DFT results

Crystal & Space group & Case & Theory & Result & expt. \\
\hline
pyrite-type silicon(IV) oxide & No. 205 & - & GGA-PBEsol & ρ$_{calc}$ 4.514 g cm⁻³; mean NN distance 1.821 angstrom; a-axis lattice constant 4.455 angstrom; ⟨d⟩ from the O site to its 3 NNs 1.821 angstrom & SiO2 (phase not stated): density 2.65 g/cm³ (crystalline) \\
C1 La1 Sc3 & No. 221 & - & LDA & ρ$_{calc}$ 4.814 g cm⁻³; mean NN distance 2.501 angstrom; a-axis lattice constant 4.619 angstrom; ⟨d⟩ from the C site to its 6 NNs 2.310 angstrom & - \\
NbCr3C4 & C2/m & spins alternating (010) planes & GGA-PBE & ρ$_{calc}$ 6.601 g cm⁻³; mean NN distance 2.010 angstrom & - \\
Ag2 Au1 In1 & No. 225 & - & GGA-PBE & ρ$_{calc}$ 11.49 g cm⁻³; mean NN distance 2.915 angstrom; a-axis lattice constant 6.731 angstrom; ⟨d⟩ from the Ag site to its 8 NNs 2.915 angstrom & - \\